First-principles data

r²SCAN predicts that a Zn atom (bonded to 4 O; 3.83 Å from the defect) at interstitial H (charge +1; as a hydroxyl; nearest metals Zn at 2.4 Å, Zn at 2.5 Å, In at 2.6 Å, Ga at 2.9 Å and In at 3.0 Å) in amorphous InGaZnO4 (cooled at 3 K/ps) (remark: such values missed their lab check; a learned potential made the glass; includes a lasting rearrangement of the glass) has a quadrupole coupling C_Q of ⁶⁷Zn of -25.0 MHz and a field-gradient asymmetry η of 0.41.